Calculated properties

With GGA-PBE, we obtain for Si3GeC2O2S2 (P1) a mean distance from Si to its 2 nearest neighbours of 1.722 Å.